When the (0 1 0) ordered Sc0.75Al0.25N surface (C2/m) (4.7 Å thick) is calculated with HSEsol, the calculated band gap is 1.28 eV.